{"compound": "gaseous AlMe2Cl", "system": "name: chlorodimethylaluminium (DMAC)", "method": "r2SCAN-D4//ωB97X-D3(BJ)", "remark": "not checked against measurements", "adiabatic electron affinity (EA_a) [eV]": 0.45, "VDE of the anion [eV]": 1.35}
{"compound": "gaseous CF2ClBr", "system": "name: bromochlorodifluoromethane", "method": "r2SCAN-D4//ωB97X-D3(BJ)", "remark": "not checked against measurements", "adiabatic electron affinity (EA_a) [eV]": 1.29, "VDE of the anion [eV]": 2.90}
{"compound": "gaseous GaMe(NH2)2", "system": "name: diamido(methyl)gallium", "method": "CCSD(T)//ωB97X-D3(BJ)", "remark": "not checked against measurements; the ion is at best metastable", "adiabatic electron affinity (EA_a) [eV]": -0.29, "VDE of the anion [eV]": 0.35}
{"compound": "gaseous TeCl", "system": "name: tellurium monochloride", "method": "r2SCAN-D4//ωB97X-D3(BJ)", "remark": "this method's mean absolute error is over its lab check's limit", "adiabatic electron affinity (EA_a) [eV]": 2.24}
{"compound": "gaseous Sn(allyl)Cl2", "system": "name: (allyl)dichlorotin", "method": "ωB97M-V//ωB97X-D3(BJ)", "remark": "not checked against measurements", "adiabatic electron affinity (EA_a) [eV]": 3.23}
{"compound": "gaseous CH3CCHC(O)CH3", "method": "ωB97M-V//ωB97X-D3(BJ)", "remark": "not checked against measurements", "adiabatic electron affinity (EA_a) [eV]": 1.50}
{"compound": "gaseous SbH2(tBu)", "system": "name: (tert-butyl)dihydridoantimony", "method": "PBE0-D3(BJ)//ωB97X-D3(BJ)", "remark": "not checked against measurements; the ion is at best metastable", "adiabatic electron affinity (EA_a) [eV]": -0.46, "VDE of the anion [eV]": 0.66}
{"compound": "gaseous OF", "system": "name: oxygen monofluoride", "method": "PBE0-D3(BJ)//ωB97X-D3(BJ)", "remark": "this method's mean absolute error is over its lab check's limit", "adiabatic electron affinity (EA_a) [eV]": 1.99}
{"compound": "gaseous CH3CH2CH2CH2CH2CH2NH", "method": "ωB97M-V//ωB97X-D3(BJ)", "remark": "not checked against measurements", "adiabatic electron affinity (EA_a) [eV]": 0.68}
{"compound": "gaseous CH2CHCF2", "method": "ωB97M-V//ωB97X-D3(BJ)", "remark": "not checked against measurements", "adiabatic electron affinity (EA_a) [eV]": 0.66}
{"compound": "gaseous BH3(OMe2)", "system": "name: (dimethyl ether)trihydridoboron", "method": "CCSD(T)//ωB97X-D3(BJ)", "remark": "not checked against measurements; the ion is at best metastable; a dipole-bound anion wouldn't show in this basis", "adiabatic electron affinity (anion is a weakly bound complex of fragments) [eV]": -0.55}
{"compound": "gaseous NbCl2", "system": "name: niobium dichloride", "method": "r2SCAN-D4//ωB97X-D3(BJ)", "remark": "not checked against measurements; a ground state's spin is unsure", "adiabatic electron affinity (EA_a) [eV]": 0.93, "VDE of the anion [eV]": 0.97}
{"compound": "gaseous Zn(allyl)Me", "system": "name: (allyl)(methyl)zinc", "method": "PBE0-D3(BJ)//ωB97X-D3(BJ)", "remark": "not checked against measurements; the ion is at best metastable", "adiabatic electron affinity (EA_a) [eV]": -0.18, "VDE of the anion [eV]": 0.44}
{"compound": "gaseous Pt(CO)(NH3)", "system": "name: ammine(carbonyl)platinum", "method": "ωB97M-V//ωB97X-D3(BJ)", "remark": "not checked against measurements", "adiabatic electron affinity (EA_a) [eV]": 0.26}
{"compound": "gaseous ZnMe(OEt)", "system": "name: ethoxo(methyl)zinc", "method": "B2GP-PLYP-D3(BJ)//ωB97X-D3(BJ)", "remark": "not checked against measurements; the ion is at best metastable", "adiabatic electron affinity (EA_a) [eV]": -0.17, "VDE of the anion [eV]": 0.70}
{"compound": "gaseous Rh(PH3)", "system": "name: (phosphine)rhodium", "method": "ωB97M-V//ωB97X-D3(BJ)", "remark": "not checked against measurements; a ground state's spin is unsure; more diffuse functions might bind the anion more", "adiabatic electron affinity (EA_a) [eV]": 0.14, "VDE of the anion [eV]": 0.12}